Calculated properties

[HSE06] B4CO4 (I-4), at 2.5 gigapascals: theoretical smallest direct gap = 7.363 eV